According to RPBE, a regular Si-N bond in the near-interface region of Si$_{3}$N$_{4}$ on the polar surfaces of Al$_{0.25}$Ga$_{0.75}$N (1.1 Å into the amorphous Si3N4 from interface 2, the N face, (000-1), of Al0.25Ga0.75N against Si3N4, total charge 0, reaction: among the atoms of Si-N + a free H atom, a step that forms N-H) (remark: one path at one site in one model; a more direct path may be much lower; an end point may not be fully relaxed; more than one step, with one saddle converged; no saddle lies above both ends; not checked against measurements) has an energy of the transition state relative to the neutral site alone and a free H atom of -0.06 eV.